Compound & Symmetry & Case & Functional & Remark & Result \\
\hline
NbCo₄Cu & F-43m, No. 216 & zinc dopant on a cobalt site, 1 in 16 & vdW-DF & - & density of states within about 0.4 eV of the Fermi energy 1.193 states/eV per atom; spin polarization near the Fermi level -42.33 %; highest spin moment of any atom 0.883 μB \\
YAsO4 & P6222 & - & r2SCAN & doubtful & hole effective mass (harmonic mean over directions) 3.674 m_0 \\
LaPdGa₄ & Cmcm, No. 63 & (1 1 0) face, 4.2 Å film & PET-OMat-S (machine-learned potential) & - & surface energy σ 0.9 J m-2 \\
BaYPt₂ & P4/mmm, No. 123 & (1 1 0) face, 5.0 Å film & MS-PBEl & doubtful: it includes the strain energy of another functional's geometry & surface energy σ 0.6 J m-2 \\